DFT results

Calculations on the (10-10) surface of MgZrAl (P-62m) (6.8 Å film) with PET-OMat-S (machine-learned potential) yield a surface energy σ of 1.41 J m⁻².
Calculations on the (10-10) facet of Li2NbF6 (P-31m) (8.6-Å-thick slab) with GGA-PBEsol yield a surface energy σ of 0.28 J m⁻².
With HSE, we obtain for the (111) facet of Mg2Rh6C (Fm-3m) (13.6-Å-thick slab) (remark: doubtful: it includes the strain energy of another functional's geometry) a surface energy σ of 1.95 J m⁻².
With r²SCAN, we obtain for the (100) facet of La4HfAs5 (I4) (9.4-Å-thick slab) a surface energy σ of 0.93 J m⁻².
With SOGGA, we obtain for the (001) surface of PtSbSe (P213) (9.5 Å film) (remark: doubtful: it includes the strain energy of another functional's geometry) a surface energy σ of 0.61 J m⁻².
Calculations on the (11-20) surface of Mg4CdTe5 (R3m) (4.6 Å film) with PET-MAD-S 1.6 (machine-learned potential) yield a surface energy σ of 0.30 J m⁻².
Calculations on the (100) facet of MoRh2Cu (I4/mmm) (5.8-Å-thick slab) with BEEF-vdW (remark: doubtful: it includes the strain energy of another functional's geometry) yield a surface energy σ of 2.43 J m⁻².
With EAM (force field), we obtain for the (10-10) surface of Ti7Ni3 (P63mc) (13.5 Å film) a surface energy σ of 1.47 J m⁻².
With HSEsol, we obtain for the (001) facet of Pb2CdS3 (Immm) (18.2-Å-thick slab) (remark: doubtful: it includes the strain energy of another functional's geometry) a surface energy σ of 0.42 J m⁻².
With r2SCAN+SOC, we obtain for the (110) facet of ThIrBi (F-43m) (4.8-Å-thick slab) a surface energy σ of 1.01 J m⁻².
With SOGGA, we obtain for the (101) facet of V5RhPt4 (P4/mmm) (10.6-Å-thick slab) (remark: doubtful: it includes the strain energy of another functional's geometry) a surface energy σ of 3.13 J m⁻².
Calculations on the (110) surface of LiZrPtGa (F-43m) (11.1 Å film) with r2SCAN+rVV10 yield a surface energy σ of 1.94 J m⁻².
With MACE-MPA-0 (machine-learned potential), we obtain for the (001) surface of Cu2Al (Cmcm) (4.2 Å film) a surface energy σ of 1.06 J m⁻².
Calculations on the (101) facet of Ti4Pt5Zn (P4/mmm) (11.1-Å-thick slab) with GGA-PBEsol yield a surface energy σ of 2.42 J m⁻².
Calculations on the (110) facet of ordered Ta0.5Nb0.5W (Fm-3m) (11.3-Å-thick slab) with WC (remark: doubtful: it includes the strain energy of another functional's geometry) yield a surface energy σ of 3.03 J m⁻².
Calculations on the (110) facet of FePt4 (I4/m) (4.3-Å-thick slab) with r²SCAN yield a surface energy σ of 2.28 J m⁻².